Calculated properties

We ran PET-OMat-S (machine-learned potential) on the (110) surface of chalcopyrite CdSnAs2 in I-42d (6.5 Å film) and found that its surface energy γ is 0.46 J/m2.
When LiMg2Ag(110) in Fm-3m (9.4 Å slab) is calculated with PBEsol (remark: doubtful: it includes the strain energy of another functional's geometry), the surface energy γ is 0.96 J/m2.
We ran PET-OMat-S (machine-learned potential) on the (110) surface of rock-salt ScSb in Fm-3m (10.2 Å film) and found that its surface energy γ is 1.02 J/m2.
We ran PBE on BaAg2S2(11-20) in P-3m1 (6.5 Å slab) (remark: doubtful: it includes the strain energy of another functional's geometry) and found that its surface energy γ is 0.48 J/m2.
When Fe3CoPdNi(010) in Amm2 (3.6 Å slab) is calculated with r2SCAN+rVV10 (remark: doubtful: it includes the strain energy of another functional's geometry), the surface energy γ is 2.37 J/m2.
When CoCu(11-20) in P-6m2 (8.6 Å slab) is calculated with PBEsol, the surface energy γ is 2.33 J/m2.
When HfNiSi2(100) in Pmn21 (7.7 Å slab) is calculated with PBEsol (remark: doubtful: it includes the strain energy of another functional's geometry), the surface energy γ is 1.72 J/m2.
When rock-salt indium nitride(110) in Fm-3m (6.6 Å slab) is calculated with PBEsol, the surface energy γ is 1.62 J/m2.
When WTiO4(001) in P21/c (7.4 Å slab) is calculated with PBEsol, the surface energy γ is 1.37 J/m2.
When hcp nickel(0001) in P63/mmc (10.2 Å slab) is calculated with PBEsol (remark: doubtful: it includes the strain energy of another functional's geometry), the surface energy γ is 2.23 J/m2. In experiments on Ni (Fm-3m), the mean surface energy is 2.3 J/m².
We ran PBE on HfZr2Ti2N5(110) in I4/mmm (6.7 Å slab) and found that its surface energy γ is 1.27 J/m2.
We ran PET-OMat-S (machine-learned potential) on Al2Cu(10-10) in P-3m1 (7.4 Å slab) and found that its surface energy γ is 1.00 J/m2.